Simulation summary

| formula | symmetry | system | method | lowest ω_opt(Γ) (< 0 if imaginary) [1/cm] |
|---|---|---|---|---|
| Ta5Fe | P4/mmm | +2.4% biaxial strain in the (100) plane | r²SCAN | 62.10 |